Simulation summary

We ran DFT (PBEsol) on TiVSi4 in F222 and found that its N(E) within ~0.2 eV of E_F is 0.325 states/eV per atom.
When In3GaSe4 in #65 (uniaxially strained by -1.5% along [001]) is calculated with r2SCAN+rVV10, the N(E) within ~0.2 eV of E_F is 0.352 states/eV per atom.
We ran WC on Ta6GaPb in Pm-3 (on the lattice of V6GaPb) and found that its N(E) within ~0.2 eV of E_F is 1.185 states/eV per atom.
We ran DFT (PBE) on Co3NiTe4 in #10 and found that its N(E) within ~0.2 eV of E_F is 0.917 states/eV per atom.
When NiCu in #187 is calculated with DFT (LDA) (remark: doubtful), the N(E) within ~0.2 eV of E_F is 1.181 states/eV per atom.
We ran DFT (PBEsol) on TaNbSiGe in #25 (P = 3 GPa) and found that its N(E) within ~0.2 eV of E_F is 0.367 states/eV per atom.
When Ta4GeC3 in #215 (uniaxially strained by +1% along [001]) is calculated with DFT (LDA), the N(E) within ~0.2 eV of E_F is 0.363 states/eV per atom, the E_strained − E_unstrained is 0.710 meV per atom and the axial stress under uniaxial loading (tensile positive) is 1.504 GPa.
We ran WC on antiperovskite Co3SnC in Pm-3m and found that its N(E) within ~0.2 eV of E_F is 0.805 states/eV per atom, its spin polarization near the Fermi level is -12.59 % and its largest single-site spin moment (m_max) is 0.518 μB.
When ZrMoN2 in P-6m2 (+1.5% biaxial strain in the (0001) plane) is calculated with r2SCAN+rVV10, the N(E) within ~0.2 eV of E_F is 0.222 states/eV per atom and the mean magnitude of the group velocity on the Fermi surface is 2.271 10⁵ m/s.
We ran DFT (LDA) on GaInPSb in C2/m and found that its N(E) within ~0.2 eV of E_F is 0.373 states/eV per atom and its mean magnitude of the group velocity on the Fermi surface is 10.65 10⁵ m/s.
When IrCuAl in #156 is calculated with DFT (PBEsol), the N(E) within ~0.2 eV of E_F is 0.440 states/eV per atom and the mean magnitude of the group velocity on the Fermi surface is 5.581 10⁵ m/s.
When In3NAs2 in #156 is calculated with DFT (PBEsol), the N(E) within ~0.2 eV of E_F is 0.131 states/eV per atom.
When a 2D slab of GeIn2Te4 (in-plane ε_xx = ε_yy = +1.5%) is calculated with DFT (r2SCAN), the N(E) within ~0.2 eV of E_F is 0.182 states/eV per atom, the E_strained − E_unstrained is 3.416 meV per atom and the average in-plane stress (tensile positive) is 1.628 N/m.
When TiCoGeSi3 in #5 is calculated with DFT (PBEsol), the N(E) within ~0.2 eV of E_F is 0.668 states/eV per atom.
We ran DFT (PBEsol) on nickeline (NiAs) (-3% equibiaxial strain in (0001)) and found that its N(E) within ~0.2 eV of E_F is 0.498 states/eV per atom, its E_strained − E_unstrained is 20.35 meV per atom and its average in-plane stress (σ_xx + σ_yy)/2 (tensile > 0) is -7.796 GPa.
When YAg2B2C in I4/mmm is calculated with revPBE, the N(E) within ~0.2 eV of E_F is 0.248 states/eV per atom.